Computed values

Hf(HN(CH3)2)Cp(NH) adsorbed on Hf/N-terminated HfN(100) / rev-vdW-DF2 (remark: the program warned about an electronic state) / longest Hf-C bond length within the adsorbate: 2.57 Å / longest C-C bond length within the adsorbate: 1.44 Å